Calculated properties

GaCdSbTe [R3m, no. 160] by PBEsol => theoretical occupied-unoccupied gap 0.000 eV